When an O atom (bonded to 2 Ga and 1 Zn; 3.50 Å from the defect) at interstitial H (charge +1; as a hydroxyl; nearest metals Zn at 2.3 Å, Ga at 2.4 Å, Ga at 2.9 Å, Zn at 3.0 Å and Ga at 3.1 Å) in amorphous Ga-Zn oxide (Ga:Zn = 2:1) is calculated with DFT-r2SCAN (remark: not checked against measurements; a learned potential made the glass; includes a lasting rearrangement of the glass; without the cell's charged background, about 0.2 eV higher per unit of positive charge; with the core hole its sign may differ), the initial-state O 1s binding-energy shift (relative to its element's mean in the defect-free film) is 0.85 eV and the initial-state O 1s binding-energy shift (relative to the same atom without the defect) is 0.05 eV.
We ran DFT-r2SCAN on an O atom (bonded to 4 In; 2.76 Å from the defect) at an O vacancy (charge +2; the missing O was bonded to 2 In and 2 Ga; nearest metals Ga at 2.0 Å, Ga at 2.1 Å, In at 2.6 Å, In at 2.7 Å and In at 3.6 Å) in amorphous In-Ga oxide (In:Ga = 3:1) (remark: not checked against measurements; a learned potential made the glass; without the cell's charged background, about 0.2 eV higher per unit of positive charge; with the core hole its sign may differ) and found that its initial-state O 1s binding-energy shift (relative to its element's mean in the defect-free film) is 0.09 eV and its initial-state O 1s binding-energy shift (relative to the same atom without the defect) is 0.02 eV.